Computed values

Calculations on Co2Ag3 (R-3m) with DFT-LDA yield a magnetization M of 0.68 μB per atom.

Calculations on Ni2BiPO7 (Cm) (same cell size and shape as Ni2VPO7) with r2SCAN meta-GGA yield a magnetization M of 0.36 μB per atom.

Calculations on Hf2VTiN4 (Pmm2) with mBEEF yield a magnetization M of 0.22 μB per atom.

Calculations on AcCuSeO6 (P312) (same cell size and shape as AcCuTeO6) with HSE06 hybrid DFT (remark: doubtful: two programs disagree under PBEsol) yield a magnetization M of 0.22 μB per atom.

Calculations on MoVS3Se (P3m1) with HSEsol yield a magnetization M of 0.17 μB per atom.

With DFT-LDA, we obtain for TiWS2Te2 (P-6m2) (uniaxial strain ∥ [11-20]: +2%) a magnetization M of 0.00 μB per atom.

Calculations on CdRhF6 (R-3) with PBEsol+SOC yield a magnetization M of 0.12 μB per atom.

Calculations on Mg3Y2Mn (P4/mmm) with PBEsol+SOC yield a magnetization M of 0.54 μB per atom.

Calculations on La6MnZnN2 (I4/mmm) ((110) biaxial strain, ε = +2.4%) with DFT-LDA yield a magnetization M of 0.35 μB per atom.

Calculations on Y2RuCo3 (R-3m) (on the lattice of Sc2RuCo3) with r2SCAN meta-GGA yield a magnetization M of 0.65 μB per atom.

Calculations on copper metasilicate (Pmma) (uniaxial strain ∥ [010]: -1.5%) with PBEsol+SOC (remark: not the ground state) yield a magnetization M of 0.20 μB per atom.

With optPBE-vdW, we obtain for Pb2CrSbO6 (C2/m) a magnetization M of 0.30 μB per atom.